Compound & Case & Theory & Remark & ε(+1/-1) − E$_{VBM}$ (orthorhombic HfO$_{2}$) [eV] & (+1/-1) transition level below the conduction band minimum of orthorhombic HfO$_{2}$ [eV] & E$_{t}$ − E$_{v}$ (+1/-1), a-SiO$_{2}$ [eV] & Energy from the +1/-1 transition level up to the amorphous SiO$_{2}$ CBM [eV] \\
\hline
interstitial H near the interface of orthorhombic HfO2(100) on amorphous SiO2 & 1.9 Å into the amorphous SiO2 from interface 1, bonded to 1 O at charge +1, bonded to 1 Si at charge -1 & hybrid DFT (HSE06) & one site in one model; its depth differs with its charge; this method missed its lab check & 4.13 & 1.90 & 4.66 & 2.81 \\